Simulation summary

| crystal | space group | system | theory | nearest P–Si separation [Å] | nearest P–Ti separation [Å] |
|---|---|---|---|---|---|
| TiSi2 | Cmcm | interstitial P, another low site, P takes a site of Si and pushes that atom out, P next to 3 Si and 4 Ti, host Si displaced off the lattice sites, 0.38 Å from the nearest ideal Si site | r2SCAN | 2.23 | 2.42 |